DFT results

| Formula | Symmetry | System | Functional | net magnetic moment μ [μ_B/atom] |
|---|---|---|---|---|
| tetragonal Ti$_{3}$CoZn$_{2}$ | No. 123 | (101) surface, 11.5-Å-thick slab | PBEsol | 0.1 |
| tetragonal Co$_{4}$Ni$_{5}$ | No. 139 | - | HSE06 | 1.3 |
| CsTiTe2 | C2/c | (001) surface, 8.8 Å film | LDA | 0.2 |
| rhombohedral AgCuF$_{6}$ | No. 148 | (10$\bar{1}$0) surface, 6.1-Å-thick slab | HSE06 | 0.1 |
| tetragonal Fe$_{5}$Sb$_{4}$ | No. 87 | - | r2SCAN | 1.2 |
| tetragonal FeCoPd$_{2}$ | No. 139 | (100) surface, 7.5-Å-thick slab | TASK | 1.5 |
| cubic CdGdPd$_{2}$ | No. 225 | - | r2SCAN | 1.8 |
| orthorhombic Gd$_{2}$Pd$_{4}$Si$_{3}$Ge | No. 38 | - | HSE06 | 1.4 |